PW91 gives Ba₂AuSbTe₄ (Pmmm) a theoretical band gap of 0.00 eV. WC gives HfMoN₂ (C2/m) a theoretical band gap of 0.00 eV.